Simulation summary

At the phonons alone in r²SCAN, at 300 K level, LiRh2Ga3 [P-3m1] (spin-orbit: if heavy) shows a r2SCAN electron-phonon resistivity at 300 K, SOC-corrected where applicable of 18.37 uOhm cm and an electron mean free path λ at 300 K (r2SCAN, with any SOC correction) of 6.2 nm.
At the phonons alone in r²SCAN, at 300 K level, Ni2Cu4Ga6Al3 [P4/mmm] (spin-orbit: if heavy) shows a r2SCAN electron-phonon resistivity at 300 K, SOC-corrected where applicable of 11.81 uOhm cm and an electron mean free path λ at 300 K (r2SCAN, with any SOC correction) of 10.5 nm.
At the phonons alone in r²SCAN, at 300 K level, Nb3TcSi8 [C222] (spin-orbit: if heavy) shows a r2SCAN electron-phonon resistivity at 300 K, SOC-corrected where applicable of 137.10 uOhm cm and an electron mean free path λ at 300 K (r2SCAN, with any SOC correction) of 3.1 nm.
According to phonons alone in r²SCAN, at 300 K, Na4Pd2O [I4/mmm] (spin-orbit: if heavy) has a r2SCAN electron-phonon resistivity at 300 K, SOC-corrected where applicable of 8.23 uOhm cm and an electron mean free path λ at 300 K (r2SCAN, with any SOC correction) of 27.7 nm.
At the phonons alone in r²SCAN, at 300 K level, Y4C12P3 [P-3m1] (spin-orbit: if heavy) shows a r2SCAN electron-phonon resistivity at 300 K, SOC-corrected where applicable of 24.66 uOhm cm and an electron mean free path λ at 300 K (r2SCAN, with any SOC correction) of 11.2 nm.
According to phonons alone in r²SCAN, at 300 K, MoNiP2 [P6_3/mmc] (spin-orbit: if heavy) has a r2SCAN electron-phonon resistivity at 300 K, SOC-corrected where applicable of 21.77 uOhm cm and an electron mean free path λ at 300 K (r2SCAN, with any SOC correction) of 11.7 nm.
At the phonons alone in r²SCAN, at 300 K level, SrNiSi3 [I4mm] (spin-orbit: if heavy) shows a r2SCAN electron-phonon resistivity at 300 K, SOC-corrected where applicable of 19.86 uOhm cm and an electron mean free path λ at 300 K (r2SCAN, with any SOC correction) of 8.0 nm.
At the phonons alone in r²SCAN, at 300 K level, InMoS2 [R-3m] (spin-orbit: if heavy) shows a r2SCAN electron-phonon resistivity at 300 K, SOC-corrected where applicable of 69.47 uOhm cm and an electron mean free path λ at 300 K (r2SCAN, with any SOC correction) of 3.4 nm.
According to phonons alone in r²SCAN, at 300 K, VCrB2 [Amm2] (spin-orbit: if heavy) has a r2SCAN electron-phonon resistivity at 300 K, SOC-corrected where applicable of 15.36 uOhm cm and an electron mean free path λ at 300 K (r2SCAN, with any SOC correction) of 6.1 nm.
According to phonons alone in r²SCAN, at 300 K, Sr4YN3 [R-3m] (spin-orbit: if heavy) has a r2SCAN electron-phonon resistivity at 300 K, SOC-corrected where applicable of 6.94 uOhm cm and an electron mean free path λ at 300 K (r2SCAN, with any SOC correction) of 64.4 nm.
According to phonons alone in r²SCAN, at 300 K, NiAlSi [F-43m] (spin-orbit: if heavy) has a r2SCAN electron-phonon resistivity at 300 K, SOC-corrected where applicable of 6.75 uOhm cm and an electron mean free path λ at 300 K (r2SCAN, with any SOC correction) of 14.2 nm.
At the the Boltzmann equation for a metal (on r²SCAN's electron-phonon coupling, with PBEsol's spin-orbit correction) level, LaSiSb [Cmcm] (spin-orbit: if heavy) shows a r2SCAN electron-phonon resistivity at 300 K, SOC-corrected where applicable of 21.12 uOhm cm, a lowest principal value of ρe-ph at 300 K from r2SCAN with any correction for spin-orbit interaction of 13.78 uOhm cm, a resistivity anisotropy ρ_max/ρ_min (r2SCAN, with any spin-orbit correction) of 8.37, an electron mean free path λ at 300 K (r2SCAN, with any SOC correction) of 10.6 nm, an electron mean free time in the Drude model at 300 K of 11.2 fs and a r2SCAN resistivity of a square wire of width 8 nm at 300 K, including any spin-orbit correction of 30.0 uOhm cm.
At the phonons alone in r²SCAN, at 300 K level, ZrP [Fm-3m] (spin-orbit: if heavy) shows a r2SCAN electron-phonon resistivity at 300 K, SOC-corrected where applicable of 26.81 uOhm cm and an electron mean free path λ at 300 K (r2SCAN, with any SOC correction) of 3.8 nm.
According to phonons alone in r²SCAN, at 300 K, Ti2CuAl5 [Pmmm] (spin-orbit: if heavy) has a r2SCAN electron-phonon resistivity at 300 K, SOC-corrected where applicable of 8.39 uOhm cm and an electron mean free path λ at 300 K (r2SCAN, with any SOC correction) of 19.3 nm.
At the phonons alone in r²SCAN, at 300 K level, Ti2SiC [P63/mmc] (spin-orbit: if heavy) shows a r2SCAN electron-phonon resistivity at 300 K, SOC-corrected where applicable of 17.63 uOhm cm and an electron mean free path λ at 300 K (r2SCAN, with any SOC correction) of 7.8 nm.
According to phonons alone in r²SCAN, at 300 K, Ti2NbB6 [P6/mmm] (spin-orbit: if heavy) has a r2SCAN electron-phonon resistivity at 300 K, SOC-corrected where applicable of 5.55 uOhm cm and an electron mean free path λ at 300 K (r2SCAN, with any SOC correction) of 18.7 nm.
At the phonons alone in r²SCAN, at 300 K level, TiBeGe [P6_3/mmc] (spin-orbit: if heavy) shows a r2SCAN electron-phonon resistivity at 300 K, SOC-corrected where applicable of 18.46 uOhm cm and an electron mean free path λ at 300 K (r2SCAN, with any SOC correction) of 15.4 nm.
At the phonons alone in r²SCAN, at 300 K level, Sc3Zr2N5 [C2/m] (spin-orbit: if heavy) shows a r2SCAN electron-phonon resistivity at 300 K, SOC-corrected where applicable of 12.39 uOhm cm and an electron mean free path λ at 300 K (r2SCAN, with any SOC correction) of 11.5 nm.
At the phonons alone in r²SCAN, at 300 K level, Ni3Ga2Al [P-6m2] (spin-orbit: if heavy) shows a r2SCAN electron-phonon resistivity at 300 K, SOC-corrected where applicable of 6.75 uOhm cm and an electron mean free path λ at 300 K (r2SCAN, with any SOC correction) of 17.4 nm.
At the phonons alone in r²SCAN, at 300 K level, Li2La2Se3 [R-3m] (spin-orbit: if heavy) shows a r2SCAN electron-phonon resistivity at 300 K, SOC-corrected where applicable of 61.24 uOhm cm and an electron mean free path λ at 300 K (r2SCAN, with any SOC correction) of 6.1 nm.
According to phonons alone in r²SCAN, at 300 K, Sc4MgB4ON2 [P-3m1] (spin-orbit: if heavy) has a r2SCAN electron-phonon resistivity at 300 K, SOC-corrected where applicable of 25.45 uOhm cm and an electron mean free path λ at 300 K (r2SCAN, with any SOC correction) of 9.6 nm.
According to phonons alone in r²SCAN, at 300 K, Ti2BS [P6_3/mmc] (spin-orbit: if heavy) has a r2SCAN electron-phonon resistivity at 300 K, SOC-corrected where applicable of 25.47 uOhm cm and an electron mean free path λ at 300 K (r2SCAN, with any SOC correction) of 5.3 nm.
According to the Boltzmann equation for a metal (on r²SCAN's electron-phonon coupling, with PBEsol's spin-orbit correction), Hf2ZrB4 [Immm] (spin-orbit: if heavy) has a r2SCAN electron-phonon resistivity at 300 K, SOC-corrected where applicable of 15.10 uOhm cm, an e-ph-limited resistivity at 300 K, minimised over current direction of 9.67 uOhm cm, a ρ_max/ρ_min over crystal directions of 2.33, an electron mean free path λ at 300 K (r2SCAN, with any SOC correction) of 12.0 nm, a Drude relaxation time at 300 K (r2SCAN, with any spin-orbit correction) of 18.2 fs and a r2SCAN resistivity of a square wire of width 8 nm at 300 K, including any spin-orbit correction of 17.9 uOhm cm.
According to phonons alone in r²SCAN, at 300 K, LiCa2MgN2 [R3m] (spin-orbit: if heavy) has a r2SCAN electron-phonon resistivity at 300 K, SOC-corrected where applicable of 11.35 uOhm cm and an electron mean free path λ at 300 K (r2SCAN, with any SOC correction) of 42.1 nm.